transition-state theory on HSE06-D3(BJ)//r2SCAN+rVV10 run on Si(111):H, reaction SiCl4(g) + H* → SiCl3* + HCl(g) (exchange with a surface group; the two bonds swap partners) at a surface Si atom, computational cell spanning 1.15 nm^2 (remark: not checked against measurements) finished: log10 of the rate constant (s⁻¹) for reaction from the adsorbed state at 800 °C = 1.0, log10 of the rate constant (s⁻¹) for reaction from the adsorbed state at 1000 °C = 2.9
transition-state theory on rev-vdW-DF2//r2SCAN+rVV10 run on Si(001) 2×1 surface without co-adsorbates, reaction SiH2Cl* → SiH2* + Cl* (decomposition of an adsorbed fragment; the group's Cl moves to a surface Si atom that is three or more bonds from its site, and its Si atom bonds to a surface Si atom that is two bonds from its site) at the two atoms of one dimer (Ge-SiH2Cl and Ge-Cl), 2.36 nm² simulation cell (remark: r2SCAN+rVV10 missed its lab check on barriers; a state with two lone dangling bonds may have a lower, spin-polarized form) finished: common logarithm of the reaction rate constant over the barrier (s⁻¹) at T = 400 °C = 7.9, common logarithm of the reaction rate constant over the barrier (s⁻¹) at T = 600 °C = 8.8, common logarithm of the reaction rate constant over the barrier (s⁻¹) at T = 800 °C = 9.3, common logarithm of the reaction rate constant over the barrier (s⁻¹) at T = 1000 °C = 9.7